Calculated properties

Within rev-vdW-DF2, PtF4* ⟶ PtF3* + F* on a 12.7 nm⁻² Pt-precovered, Si-terminated PtSi(011) surface (b < a < c) (in-plane cell area 1.58 nm²) (remark: the layer has a lower arrangement that the search missed; the surface itself rearranges; counts from the reactant's rearranged layer; the top may be too high, as its layer is in a higher form than the reactant's; the layer is metastable) is found to have a breaking Pt-F bond distance at the TS of 2.44 Å, an imaginary frequency of the transition state (magnitude, rigid slab) of 125 cm⁻¹, a net atomic Bader charges summed over the adsorbate in the transition state of -1.41 e and a ZPVE correction to the forward barrier height of -0.02 eV.